Simulation summary

[harmonic transition-state theory on r2SCAN+rVV10//rev-vdW-DF2] reaction MoCp2Cl2* + BH2* → MoCp2Cl* + BH2Cl* on Mo(110) (remark: the same calculation in rev-vdW-DF2 missed its lab check on barriers; the barrier may be far too high, as the path may not begin at the reactant's lowest pose): log10 of the forward rate constant in s⁻¹ (200 °C, per site at unit coverages) = -7.0, log10 of the forward rate constant in s⁻¹ (300 °C, per site at unit coverages) = -3.6, log10 of the forward rate constant in s⁻¹ (400 °C, per site at unit coverages) = -1.1, log10 of the backward rate constant in s⁻¹ (300 °C, per site at unit coverages) = -23.6
[harmonic transition-state theory on RPBE//rev-vdW-DF2] elementary step H2* + O* ⟶ OH* + H* on O-precovered Ru(0001) at 7.9 O per nm², 1.02 nm² surface supercell: log10 of the forward rate constant in s⁻¹ (200 °C, per site at unit coverages) = 5.2, log10 of the forward rate constant in s⁻¹ (300 °C, per site at unit coverages) = 6.5, log10 of the forward rate constant in s⁻¹ (400 °C, per site at unit coverages) = 7.4, log10 of the backward rate constant in s⁻¹ (300 °C, per site at unit coverages) = 5.3
[harmonic transition-state theory on rev-vdW-DF2] *CH3OH → *CH3O + *H over Rh(211) (remark: this method missed its lab check on barriers): log10 of the forward rate constant in s⁻¹ (200 °C) = 9.2, log10 of the forward rate constant in s⁻¹ (300 °C) = 9.9, log10 of the forward rate constant in s⁻¹ (400 °C) = 10.3, log10 of the backward rate constant in s⁻¹ (300 °C, per site at unit coverages) = 4.9, log10 of the reaction probability per collision from the gas (300 °C) = -0.1
[harmonic transition-state theory on RPBE//rev-vdW-DF2] the reaction SiF4* → SiF3* + F* on Ru/Si-terminated CsCl-type RuSi(110) (remark: DFT didn't follow the whole path): log10 of the forward rate constant in s⁻¹ (200 °C) = -1.8, log10 of the forward rate constant in s⁻¹ (300 °C) = 0.5, log10 of the forward rate constant in s⁻¹ (400 °C) = 2.2, log10 of the backward rate constant in s⁻¹ (300 °C, per site at unit coverages) = 0.3, log10 of the reaction probability per collision from the gas (300 °C) = -15.4
[harmonic transition-state theory on r2SCAN+rVV10//rev-vdW-DF2] decomposition of surface-bound Al(N(CH3)3) to an adsorbed aluminum atom and adsorbed N(CH3)3 on the iridium (111) surface (remark: the same calculation in rev-vdW-DF2 missed its lab check on barriers): log10 of the forward rate constant in s⁻¹ (200 °C) = -2.4, log10 of the forward rate constant in s⁻¹ (300 °C) = 0.3, log10 of the forward rate constant in s⁻¹ (400 °C) = 2.3, log10 of the backward rate constant in s⁻¹ (300 °C, per site at unit coverages) = 5.1
[harmonic transition-state theory on optB88-vdW//rev-vdW-DF2] the reaction CHC* → C2* + H* on Ni/Si-terminated NiSi(010) (axes b < a < c) (remark: the same calculation in rev-vdW-DF2 missed its lab check on barriers; the surface itself rearranges): log10 of the forward rate constant in s⁻¹ (200 °C) = 3.5, log10 of the forward rate constant in s⁻¹ (300 °C) = 5.3, log10 of the forward rate constant in s⁻¹ (400 °C) = 6.5, log10 of the backward rate constant in s⁻¹ (300 °C, per site at unit coverages) = 6.8
[harmonic transition-state theory on rev-vdW-DF2] reaction Cu(iPr-amd)* → Cu* + iPr-amd* on Cu(111), iPr-amd: N,N'-diisopropylacetamidinate (remark: this method missed its lab check on barriers): log10 of the forward rate constant in s⁻¹ (200 °C) = 8.2, log10 of the forward rate constant in s⁻¹ (300 °C) = 8.9, log10 of the forward rate constant in s⁻¹ (400 °C) = 9.4, log10 of the backward rate constant in s⁻¹ (300 °C, per site at unit coverages) = 10.3, log10 of the reaction probability per collision from the gas (300 °C) = 0.0
[harmonic transition-state theory on rev-vdW-DF2] Ti(HCl)(NH2)Cl3* formation from Ti(NH3)Cl4* on N/Ti-terminated TiN(100) (remark: this method missed its lab check on barriers): log10 of the forward rate constant in s⁻¹ (200 °C) = -2.2, log10 of the forward rate constant in s⁻¹ (300 °C) = 0.3, log10 of the forward rate constant in s⁻¹ (400 °C) = 2.0, log10 of the backward rate constant in s⁻¹ (300 °C) = 10.7